First-principles data

unsupported 8-cation-layer (101) slab cleaved from ferroelectric o-Hf0.5Zr0.5O2 (Pca21), polar axis: c, ordering: alternate Hf/Zr planes, positive-face adsorbate: F⁻, negative-face adsorbate: H⁺, coverage: 1 of each per 37 Å² cell
functional: one-shot HSE06 on r²SCAN+rVV10 orbitals and geometries
remark: not checked against measurements; sensitive to the arrangement of H; the k-mesh can miss a band edge
electron affinity (from the bulk band edge, polarization's positive face): 2.01 eV
electron affinity (from the bulk band edge, polarization's negative face): 1.17 eV

freestanding ZrO2 membrane with (110) faces and 8 cation layers, derived from the monoclinic P21/c polymorph, under -1.5% biaxial strain, clean surfaces
functional: one-shot HSE06 on r²SCAN+rVV10 orbitals and geometries
remark: not checked against measurements; the k-mesh can miss a band edge
electron affinity (from the bulk band edge, mean of both faces): 1.44 eV